| Formula | System | Method | Remark | Energy of the final state relative to the initial state [eV] |
|---|---|---|---|---|
| V_O defect in the interface region of Al2O3 on Si(001) | 0.2 Å into the amorphous Al2O3 from interface 1, the upper (001) face of Si against Al2O3, total charge 0, reaction: among the atoms of the O vacancy + H2, a step that breaks Si-Si, Al-O, O-Al, O-Al and H-H and forms Si-H, Si-H, Si-H and Al-H | HISS | one path at one site in one model; not checked against measurements | 0.61 |
| N DB with two Si back bonds near the Si3N4/(001) Si interface | 1.6 Å into the amorphous Si3N4 from interface 1, total charge +1, reaction: among the atoms of N-H + H on an anion, a step that breaks Si-Si, N-H and N-H and forms Si-N, Si-H and N-H | DFT (r2SCAN) | one path at one site in one model; not checked against measurements | -0.58 |